Simulation summary

| Compound | Symmetry | System | Theory | Remark | Result | expt. |
|---|---|---|---|---|---|---|
| monoclinic PtPdNi₂Ge₄ | No. 6 | -2% biaxial strain parallel to (001) | WC | doubtful: the average over energy may be far from the value at the Fermi level itself, and can even change the other way | DOS within ~0.2 eV of EF 0.332 states/eV per atom | - |
| monoclinic TiSnNbSe₆ | No. 8 | - | r2SCAN meta-GGA | - | DOS within ~0.2 eV of EF 0.300 states/eV per atom | - |
| LaNi2Ge2 | I4/mmm | - | DFT-LDA | - | DOS within ~0.2 eV of EF 0.771 states/eV per atom | - |
| orthorhombic CrW₃C₂N₂ | No. 42 | +1.2% biaxial strain parallel to (001) | WC | - | DOS within ~0.2 eV of EF 0.390 states/eV per atom | - |
| Ti6BSi2 | P-62m | +0.8% biaxial strain in the (0001) plane | DFT (PBE) | - | DOS within ~0.2 eV of EF 0.652 states/eV per atom; E(ε) − E(0) 1.616 meV/atom; ⟨σ∥⟩ (tension positive) 2.276 GPa | - |
| hexagonal Ca₃TiCAs₂ | No. 187 | - | rSCAN | - | DOS within ~0.2 eV of EF 0.501 states/eV per atom; spin polarisation near the Fermi level 7.09 %; largest atomic spin magnetic moment 0.757 μ_B | - |
| tetragonal SnGeTe₂ | No. 99 | - | DFT-LDA | doubtful: it relaxed to a cell whose proportions differ from the given one's by over 8% | DOS within ~0.2 eV of EF 0.569 states/eV per atom; mean magnitude of the group velocity on the Fermi surface 5.775 10⁵ m/s | - |
| rhombohedral SnTiC₂ | No. 166 | -2.4% biaxial strain parallel to (0001) | revPBE | - | DOS within ~0.2 eV of EF 0.241 states/eV per atom; mean magnitude of the group velocity on the Fermi surface 5.109 10⁵ m/s; E(ε) − E(0) 19.99 meV/atom; ⟨σ∥⟩ (tension positive) -11.27 GPa | - |
| trigonal NbS₂ | No. 164 | - | DFT-LDA | - | DOS within ~0.2 eV of EF 0.517 states/eV per atom; mean magnitude of the group velocity on the Fermi surface 5.090 10⁵ m/s | - |
| tetragonal TaCo₇ | No. 123 | at the lattice parameters of MnCo₇ | DFT-LDA | - | DOS within ~0.2 eV of EF 1.424 states/eV per atom; spin polarisation near the Fermi level 6.23 %; largest atomic spin magnetic moment 1.448 μ_B | - |
| fcc Ir | No. 225 | under 12 GPa pressure | TPSS | - | DOS within ~0.2 eV of EF 0.862 states/eV per atom; mean magnitude of the group velocity on the Fermi surface 8.269 10⁵ m/s | - |
| hexagonal VMoN₂ | No. 187 | - | optB88-vdW | - | DOS within ~0.2 eV of EF 0.501 states/eV per atom; mean magnitude of the group velocity on the Fermi surface 3.987 10⁵ m/s | - |
| cubic TiPtAl₂ | No. 225 | [110] axis strained uniaxially by +1% | DFT-LDA | - | DOS within ~0.2 eV of EF 0.893 states/eV per atom; mean magnitude of the group velocity on the Fermi surface 2.425 10⁵ m/s; spin polarisation near the Fermi level 40.94 %; largest atomic spin magnetic moment 1.335 μ_B | - |
| orthorhombic TaNb₄N₅ | No. 38 | - | r2SCAN meta-GGA | - | DOS within ~0.2 eV of EF 0.075 states/eV per atom | - |
| orthorhombic CuGaCd | No. 47 | - | SCAN | - | DOS within ~0.2 eV of EF 0.294 states/eV per atom; mean magnitude of the group velocity on the Fermi surface 10.78 10⁵ m/s | - |
| Pt | Fm-3m | - | LAK | - | DOS within ~0.2 eV of EF 1.830 states/eV per atom; mean magnitude of the group velocity on the Fermi surface 4.055 10⁵ m/s | - |
| WTe₂ | - | ultrathin sheet, both in-plane lattice constants changed by +1.6% | DFT (PBEsol) | - | DOS within ~0.2 eV of EF 0.152 states/eV per atom; E(ε) − E(0) 7.589 meV/atom; average in-plane stress (tensile positive) 2.077 N/m | - |
| cubic Zr₃Ag | No. 221 | -0.5% biaxial strain parallel to (001) | r2SCAN meta-GGA | - | DOS within ~0.2 eV of EF 1.326 states/eV per atom; mean magnitude of the group velocity on the Fermi surface 2.702 10⁵ m/s; E(ε) − E(0) 0.408 meV/atom; ⟨σ∥⟩ (tension positive) -0.571 GPa | - |
| orthorhombic CoFe | No. 65 | - | LAK | - | DOS within ~0.2 eV of EF 0.436 states/eV per atom; mean magnitude of the group velocity on the Fermi surface 5.964 10⁵ m/s; spin polarisation near the Fermi level -48.27 %; largest atomic spin magnetic moment 2.849 μ_B | CoFe (Pm-3m): ordered moment = 2.9 μB (for Fe) |
| tetragonal MoAl₂ | No. 139 | - | revPBE | - | DOS within ~0.2 eV of EF 0.901 states/eV per atom; mean magnitude of the group velocity on the Fermi surface 3.063 10⁵ m/s | - |
| TiTaSi2 | R-3m | -1% biaxial strain in the (0001) plane | DFT (PBE) | - | DOS within ~0.2 eV of EF 0.610 states/eV per atom; mean magnitude of the group velocity on the Fermi surface 4.000 10⁵ m/s; E(ε) − E(0) 1.233 meV/atom; ⟨σ∥⟩ (tension positive) -1.134 GPa | - |
| orthorhombic LiPbAlAs₂ | No. 47 | - | DFT-LDA | - | DOS within ~0.2 eV of EF 0.463 states/eV per atom | - |
| monoclinic NiAuSn₆Bi₂ | No. 5 | -2.25% (010) biaxial strain, out-of-plane dimension fixed | DFT (PBEsol) | - | DOS within ~0.2 eV of EF 0.435 states/eV per atom; ⟨σ∥⟩ (tension positive) -4.012 GPa | - |
| PdRuSi | P-62m | - | r2SCAN meta-GGA | - | DOS within ~0.2 eV of EF 0.561 states/eV per atom; spin polarisation near the Fermi level -6.23 %; largest atomic spin magnetic moment 0.463 μ_B | - |
| rhombohedral TiMo₄ | No. 166 | under 6 GPa pressure | PW91 | - | DOS within ~0.2 eV of EF 0.889 states/eV per atom | - |
| LiLaPbP2 | Pmmm | - | WC | - | DOS within ~0.2 eV of EF 0.286 states/eV per atom | - |
| orthorhombic Mn₂Co₃Ni₃ | No. 25 | [100]–[001] shear strain: +2.25% | DFT (PBEsol) | - | DOS within ~0.2 eV of EF 1.432 states/eV per atom; spin polarisation near the Fermi level 46.78 %; largest atomic spin magnetic moment 2.432 μ_B; E(ε) − E(0) 2.904 meV/atom; tangential stress 3.973 GPa | - |
| monoclinic PtPd₂NiSi₄ | No. 6 | [010] axis strained uniaxially by +1.5% | DFT (PBE) | - | DOS within ~0.2 eV of EF 0.289 states/eV per atom; E(ε) − E(0) 0.866 meV/atom; axial stress under uniaxial loading (tensile positive) 1.487 GPa | - |
| β′-AgZn | No. 221 | [001]–[110] shear strain: +2.25% | DFT (PBEsol) | - | DOS within ~0.2 eV of EF 0.239 states/eV per atom; mean magnitude of the group velocity on the Fermi surface 14.22 10⁵ m/s; E(ε) − E(0) 1.072 meV/atom; tangential stress 1.335 GPa | - |
| hexagonal NbRuB | No. 189 | [112̄0] axis strained uniaxially by +1.5% | DFT (PBE) | - | DOS within ~0.2 eV of EF 0.657 states/eV per atom; axial stress under uniaxial loading (tensile positive) 4.794 GPa | - |
| trigonal ZrTa₂NbN₄ | No. 156 | - | DFT (PBE) | - | DOS within ~0.2 eV of EF 0.428 states/eV per atom | - |
| orthorhombic CoPdF₄ | No. 65 | - | DFT (PBE) | doubtful | DOS within ~0.2 eV of EF 1.167 states/eV per atom; spin polarisation near the Fermi level -55.46 % | - |